We ran rMS-RPBEl on Al substituting for Mg in MgIrP in Pnma (1 in 8) (remark: doubtful: it includes the strain energy of another functional's geometry) and found that its substitution energy is 1.0 eV.
We ran HSE06 on a Bi dopant on a P site (BiP) in orthorhombic Ca5SbP2 in Fmmm (1-in-8 replacement) and found that its substitution energy is 1.3 eV.